DFT results

HfO2 [Pca21], Ta on Hf's site next to interstitial H, charge -1, spin 1/2, about C1 symmetry, nucleus: Hf with 7 O at 2.04 to 2.25 Å, 3.4 Å from the atom with the most spin by HSE06 (remark: hardly checked against measurements for such a metal; the electron may be partly the host's own; the isotropic part lacks core polarization) -> ¹⁷⁷Hf HFC principal value Aii (lowest in magnitude) 19.2 MHz, intermediate-magnitude principal value of the ¹⁷⁷Hf hyperfine tensor 20.6 MHz, principal component of A(¹⁷⁷Hf) with the largest absolute value 21.2 MHz